* TiTeSe₄O₁₂ in P1̄, #2: HSE06 (remark: doubtful: it includes the strain energy of another functional's geometry) energy of mixing from TeSe2O6 and TiSe2O6 in the P21/c structure 3.857 meV/atom